Calculated properties

| Compound | Symmetry | Case | Theory | Result | experiment |
|---|---|---|---|---|---|
| orthorhombic LaAg2 | No. 74 | - | DFT-PBEsol | D(E) averaged from about 0.2 eV below to about 0.2 eV above EF 0.820 states/eV per atom | - |
| tetragonal silicon dioxide | No. 82 | (110) surface plane, 18.8 Å slab | PBE0@PBE | calculated band-gap energy 6.4 eV | bulk SiO2 (α-quartz, P3121): band gap = 8.9 eV |
| tetragonal TiTaO4 | No. 119 | - | DFT-PBE | V/N 13 Å3/atom | - |
| Y2C electride | R-3m | (11-20) surface, 7.2 Å film | DFT-PBE | average nearest-neighbor distance ⟨dNN⟩ 2.291 Å; z_max − z_min of the slab's atomic positions 5.374 Å; shortest interatomic contact 2.285 Å | - |